Simulation summary

Q: What does DFT (r2SCAN) give for the (101) facet of osmium(IV) sulfide (OsS2) in Pnnm?
A: The surface energy is 1.3 J/m2.

Task: estimate the Meep, on r²SCAN with the gap of HSE06 result for CaMgCd2Te4 in Pmn2_1.
Answer: wire-grid extinction ratio at 248 nm 47.5 dB and wire-grid transmittance at 248 nm 42 %

Task: estimate the hybrid DFT (HSE06) result for CaHf2O5 in P2_1/c (without spin polarization).
Answer: calculated least direct gap 5.49 eV and density 8.76 g/cm³

Task: estimate the r²SCAN, initial state alone result for CsTaW6SbO24(NO2) in P1 (element: O).
Answer: mean initial-state estimate of the O 1s binding energy 527.15 eV and range of the initial-state estimates of O 1s over the sites 7.15 eV

Task: estimate the HSEsol result for AgHg2GaSCl3 in P-1.
Answer: energy of formation -0.7 eV/atom

Q: What does r²SCAN+U give for the (301) facet of CuTcO4 in I-4?
A: The surface energy is 0.2 J/m2.

Task: estimate the r²SCAN+rVV10 result for the (111) facet of CaSnTe2 in C2/c.
Answer: surface energy 0.4 J/m2

Task: estimate the DFT (r2SCAN) result for Sc2HfTaCN3 in P4mm.
Answer: energy of formation -1.8 eV/atom